Simulation summary

At the r2SCAN+rVV10 level, a free-standing rock-salt (Fm-3m) MgO(110) slab with 3 cation layers (bare surfaces) (remark: not checked against measurements) shows a surface stress along the 2.96 Å cell edge (tensile positive) of -4.03 N/m, a surface stress σs perpendicular to the 2.96 Å cell vector (negative if compressive) of 7.73 N/m and a magnitude of the surface stress fxy (x along the 2.96 Å cell edge) of 0.00 N/m.